{"compound": "bare θ-TaN(0001), Ta termination", "system": "ordered monolayer of the carboxylic acid C13H26O2 (R-COOH → RCOO* + ½ H2, R = dodecyl)", "method": "optB88-vdW on rev-vdW-DF2 geometries", "remark": "not checked against measurements; the uncoated surface has a lower, rebuilt form; a small difference, which magnifies errors; at one density or more, a carboxylate has bent over, and binds through its carbon too", "reaction energy per added molecule (on going from 3.84 to 4.48 per nm², negative if favourable) [eV]": -4.0, "reaction energy per added molecule (on going from 4.48 to 5.38 per nm², negative if favourable) [eV]": -2.7}